Computed values

adsorbate-free W (110) facet, surface W atom (bonded to 10 W, and to N and C of the adsorbate; 0.1 Å above the adsorbate-free surface's top heavy atom) beside intact adsorbed 1,2,4-triazole, surface coverage 0.88 nm⁻²; r2SCAN on r2SCAN+rVV10 geometries; Bader effective charge of tungsten in the ground state 0.38 e; Bader charge of W with the core hole (hole charge included) -0.19 e
monoclinic hafnium(IV) oxide, Nb atom occupying a Hf lattice site complexed with the O vacancy, on O bonded to 3 Hf at 2.08 Å on average, magnetization 0 μB per cell at charge +3 and 1 μB per cell at charge +2; r2SCAN meta-GGA (remark: the pair isn't bound at some charges; this method missed its lab check); (3+/2+) CTL above the VBM 2.28 eV; (3+/2+) CTL below the CBM 2.30 eV
fluorinated rutile SnO2(110), with 4.7 terminal F and 4.7 bridging F per nm², surface F atom (bonded to Sn; level with the surface's top heavy atom; one of 6 alike); r2SCAN+rVV10; r(F-Sn) 1.90 Å
β-Si3N4(0001) with 6.0 F and 6.0 NH per nm², after adsorbing 2.7 HF per nm², removal of one surface atom as NH3(g), 1.50 nm² cell; HSE06//r2SCAN+rVV10 (remark: not checked against measurements; a rebuilt layer, which a real surface needn't reach; an upper bound); removal energy at the easiest site found, with any ligands taken from the surface 7.09 eV
non-crystalline In–Ga–Zn oxide with [In]:[Ga]:[Zn] = 4:1:1, Ga atom (bonded to 4 O; 2.67 Å from the defect) at interstitial H (charge -1; as a hydroxyl; nearest metals Zn at 2.2 Å, In at 2.4 Å, In at 2.6 Å, Ga at 2.7 Å and Zn at 3.2 Å); HSE06 on r2SCAN geometries (remark: such values missed their lab check; a learned potential made the glass; the structure isn't a minimum in HSE06; metals trap two of the electrons, and in HSE06 such forms are almost never as stable as charge +1; includes a lasting rearrangement of the glass); ⁷¹Ga NMR quadrupolar coupling parameter C_Q -13.0 MHz
SiCl(CH3)3 adsorbate on Ni(111); detailed balance with unit sticking on r2SCAN+rVV10//rev-vdW-DF2 (remark: the same calculation in rev-vdW-DF2 missed its lab check on binding energies); log10 of the thermal desorption rate constant k_des in s⁻¹ at 200 °C 9.0; log10 of the thermal desorption rate constant k_des in s⁻¹ at 300 °C 10.1; log10 of the thermal desorption rate constant k_des in s⁻¹ at 400 °C 10.9
amorphous Pt2Al3, melt-quenched, atoms at rest; LDA + Kubo-Greenwood on PBEsol geometries (remark: the same calculation in r2SCAN missed its lab check on glasses; a learned potential made the glass); zero-temperature resistivity 149 μΩ·cm
rhombohedral IGZO (R3m), Er atom occupying a Zn lattice site, ordered cell, defect charge +1; r2SCAN meta-GGA; smallest eigenvalue of the on-site force-constant matrix of Er 19.9 eV/Å²; middle eigenvalue of the on-site force-constant matrix of Er 19.9 eV/Å²; maximum principal value of the onsite force-constant tensor Φ_ii of the erbium atom 22.4 eV/Å²
gas-phase reaction InMe(NMe2)2 → In(NMe2)2 + Me; a collision-limit estimate on r2SCAN-D4//PBE0-D3(BJ) (remark: not checked against measurements); log10 k_∞ (s⁻¹), upper bound, 200 °C -6.2; log10 k_∞ (s⁻¹), upper bound, 300 °C -2.0; log10 k_∞ (s⁻¹), upper bound, 400 °C 1.0
fluorinated ZrO2(-111) (monoclinic, rearranged, with F) + 1.5 adsorbed HF per nm², cell area 1.33 nm²; HSE06//r2SCAN+rVV10; ΔE_vac vs. the unmodified surface (referenced to the potential deep in the slab) -0.05 eV
the reaction Ir(MeCp)(chd)(g) + 63/2 H2O2(g) → Ir(s) + 12 CO2(g) + 39 H2O(g), chd: 1,3-cyclohexadiene; ωB97M-V with measured sublimation enthalpies (remark: this method missed its lab check); enthalpy of reaction at 298 K -103.17 eV
P42/nmc tetragonal ZrO2, Pb on 9.38% of cation sites, compensating O vacancies on 4.69% of O sites, fully relaxed, single Zr29Pb3O61 SQS; r2SCAN meta-GGA (remark: the same calculation in r2SCAN+rVV10 missed its lab check; the tetragonal cell is distorted, and is tetragonal only on average); mean strain-clamped static permittivity, electronic plus ionic 32.6; smallest principal component of the clamped static dielectric tensor 26.7; median principal value of the static relative permittivity tensor, constant strain 33.0; greatest principal value of the static relative permittivity tensor at zero strain change 38.2
InAs (F-43m) with O on 3.7% of the As sites (6.6×10²⁰ cm⁻³), periodic array of neutral dopants, at the undoped r2SCAN+rVV10 lattice, no spin-orbit coupling; LAK on r2SCAN geometries (remark: not checked against measurements; its carriers are neither clearly free nor bound; the conduction band edge is ill-defined); energy of the lowest split conduction-band-edge level in the doped crystal relative to the undoped edge -0.875 eV; fraction of conduction-band-edge spectral weight in the lowest of the split levels 47 %; doping-induced energy shift of the second level from the bottom of the split CB edge manifold 0.493 eV; Bloch spectral weight of the next-to-lowest level of the split CB edge 48 %
a-In-Zn-O (cation ratio In:Zn = 1:5), In atom (with a share of the trapped electrons; neighbours O at 2.09, 2.19 and 2.22 Å; nearest metal Zn at 2.75 Å; 2.31 Å from the defect) at interstitial H (charge -1; as a hydroxyl; nearest metals In at 2.3 Å, Zn at 2.4 Å, Zn at 2.5 Å, Zn at 2.5 Å and Zn at 2.6 Å); r2SCAN meta-GGA (remark: such values missed their lab check, which had only other elements; a learned potential made the glass; metals trap two of the electrons, and in HSE06 such forms are almost never as stable as charge +1); C_Q (e²qQ/h) of ¹¹⁵In -304 MHz; asymmetry parameter of the nuclear quadrupole interaction 0.21
HfZrO4 (P21), Sb on Zr's site, an ordered alloy; G0W0@r2SCAN + r2SCAN relaxation energies (remark: the host's gap may be too narrow; not converged with the cell's size; not checked against measurements); (+/−) CTL above the VBM 3.19 eV
reaction Ti(CH3CH(CH3)O)3(NH2)* → Ti(CH3CH(CH3)OH)(CH3CH(CH3)O)2(NH)* on N/Ti-terminated TiN(100); r2SCAN+rVV10//rev-vdW-DF2 (remark: this method puts whole depositions too far uphill); surface reaction energy ΔE, each adsorbate in its own cell 1.78 eV
4H-SiC/SiO2 heterostructure formed on the polar faces, C atom (bonded to 1 C at 1.30 Å and 2 Si at 1.83 Å; bonded to the added C; 6.1 Å into the 4H-SiC from the interface at the C face (000-1) of 4H-SiC) at interstitial C (charge +1; spin moment 1 μB; 5.3 Å into the 4H-SiC from the interface at the C face (000-1) of 4H-SiC) in a stack; PBEsol ΔSCF on HSE06 geometries (remark: atoms' shifts narrowly missed their lab check; one small model of the interface; includes a move of the unpaired electrons, which photoemission may not show); final-state contribution to the C 1s core-level shift relative to the mean line inside defect-free 4H-SiC -0.67 eV
an isolated pair of neutral H and Bi atoms, lowest electronic state found; scalar-relativistic r2SCAN; highest occupied molecular orbital energy at a separation of 0.3 Å -5.51 eV; highest occupied molecular orbital energy at a separation of 0.35 Å -5.59 eV; highest occupied molecular orbital energy at a separation of 0.4 Å -5.63 eV; highest occupied molecular orbital energy at a separation of 0.45 Å -5.65 eV; highest occupied molecular orbital energy at a separation of 0.5 Å -5.65 eV; highest occupied molecular orbital energy at a separation of 0.6 Å -5.70 eV
vacancy-compensated Ga-doped Pca2₁ ZrO2, Ga on 6.25% of cation sites and vacancies on 1.56% of O sites, fully relaxed, single Zr30Ga2O63 SQS; HSE06 hybrid DFT (remark: not checked against measurements); average high-frequency dielectric constant ε_∞ 4.62
gas-phase electron-impact dissociative ionization e + ZrCl4(CO) → ZrCl4⁺ + CO + 2e; r2SCAN-D4//ωB97X-D3(BJ) (remark: not checked against measurements); thermochemical threshold E_th(0 K) 11.35 eV
B2 ruthenium monoaluminide, Mn atom occupying a Ru lattice site; DFT (PBEsol) (remark: not checked against measurements); change in defect formation energy at -1.5% volumetric strain under hydrostatic deformation 3 meV; change in defect formation energy at +1.5% volumetric strain under hydrostatic deformation -8 meV; formation energy shift under -2% in-plane biaxial strain on (001) -14 meV; formation energy shift under +2% in-plane biaxial strain on (001) -24 meV; formation energy change ΔE_form (uniaxial stress ∥ [100], -1% strain) 0 meV; formation energy change ΔE_form (uniaxial stress ∥ [100], +1% strain) -3 meV
ReO2 + O⁻ channel of DEA to gaseous ReO3; r2SCAN-D4//ωB97X-D3(BJ) (remark: not checked against measurements); thermochemical threshold E_th(0 K) 5.33 eV
Si(100)-(2×1) slab fully Cl-capped at the dimers, one Cl per dimer atom, etch step (*Si)2SiCl2 + HCl(g) → (*Si)SiCl3 + *SiH (HCl breaking the Si-Si back bond; once the site has reacted with 1 Cl2), cell area 1.18 nm²; r2SCAN+rVV10 (remark: includes the strain of a crowded layer); r(Si-Cl) at the TS, bond formed 2.44 Å; r(Si-H) at the TS, bond formed 1.97 Å; Cl-H separation at the saddle point (bond broken in the reaction) 1.43 Å; Si···Si separation in the transition state, a bond that is broken 3.05 Å; ν_imag of the transition state (lower bound) 557 cm⁻¹
gas-phase oxidative addition of SiH2Cl2 to Co(CH2CHCH2)(CO)2 to form CoH(CH2CHCH2)(SiHCl2)(CO)2; r2SCAN-D4//ωB97X-D3(BJ) (remark: the same calculation in ωB97M-V missed its lab check on transition metals' reaction enthalpies; a species has a lower, rearranged form; the bond is only partly broken in the product); ΔH_rxn at 298 K -60.3 kJ mol⁻¹
am-Al2O3 with a surface OH concentration of 7.2 per nm², surface Al atom (bonded to 5 O, and to N of the adsorbate; 1.8 Å below the adsorbate-free surface's top heavy atom) beside intact adsorbed NMe3, surface coverage 0.90 nm⁻²; PBEsol ΔSCF on r2SCAN+rVV10 geometries (remark: one small patch, and a learned potential made the glass; the surface is metastable, as it has a lower form); ΔBE(Al 2p3/2) vs. the substrate peak 0.55 eV
V_O with added N near the a-HfO2/a-InGa3Zn2O8 interface, 2.0 Å deep in a-HfO2, measured from interface 1; HISS (remark: one site in one model; includes a wider rearrangement of the stack; the same calculation in HSE06 missed its lab check); thermodynamic charge-state transition energy (+4/-1) measured from the valence band top of amorphous InGa3Zn2O8 3.35 eV
SiBrI2 on the Si-terminated (10-12) surface of NbSi2; optB88-vdW//rev-vdW-DF2 (remark: the same calculation in rev-vdW-DF2 missed its lab check); formation energy relative to HBr(g), SiH4(g), HI(g) and H2(g) -3.62 eV
non-crystalline In–Ga–Zn oxide with [In]:[Ga]:[Zn] = 3:1:2, In atom (bonded to 5 O; 3.77 Å from the defect) at an O vacancy (charge 0; the missing O was bonded to 2 In and 1 Ga; nearest metals In at 1.7 Å, In at 2.3 Å, Ga at 2.4 Å, Ga at 3.1 Å and Zn at 3.5 Å); LAK on r2SCAN geometries (remark: such values missed their lab check, which had only other elements; a learned potential made the glass; it may ionize in a larger cell); C_Q (e²qQ/h) of ¹¹⁵In -315 MHz
tetragonal (P42/nmc) Hf0.5Zr0.5O2 with La on 3.12% of the cation sites and Ta on 3.12% of the cation sites, stress-free, one quasi-random Hf15Zr15LaTaO64 cell; r2SCAN+rVV10; average Bader charge per La atom 2.15 e; average Bader charge per Hf atom 2.74 e; average Bader charge per Zr atom 2.70 e; average Bader charge per Ta atom 3.01 e; average Bader charge per O atom -1.35 e
cubic yttrium sesquioxide (Ia-3), Ga atom occupying an Y lattice site, lattice site of multiplicity 8 and Wyckoff letter a, bonded to 6 O, bond lengths averaging 2.28 Å; DD-RSH-CAM (remark: this charge state isn't settled); nearest-neighbour Ga–O distance, charge state +4 1.83 Å; distance of the Ga atom from the lattice site, charge +4 0.80 Å; nearest-neighbour Ga–O distance, charge state +3 1.86 Å; distance of the Ga atom from the lattice site, charge +3 0.53 Å; nearest-neighbour Ga–O distance, charge state +2 1.86 Å; distance of the Ga atom from the lattice site, charge +2 0.45 Å
gaseous IrOCl2, name: dichlorooxoiridium; ωB97X-D3(BJ); R_Ir–O 1.657 Å; Ir–Cl distance (center to ligand) 2.187 Å; angle subtended at Ir by two Cl atoms 119 °; minimum bond angle θ(Cl–Ir–O) 120 °; maximum Cl-Ir-O angle 121 °
C6H7NO6²⁻ in water, singlet, protonated at amine N; ligand, in any protonation state: nitrilotriacetate; B3LYP-D4/C-PCM with no outer waters; max. harmonic vib. freq. 3300 cm⁻¹